Simulation summary

We ran r2SCAN+rVV10 on Ca3TeO6 [P21/c] and found that its shear modulus is 70 GPa and its Young's modulus is 179 GPa.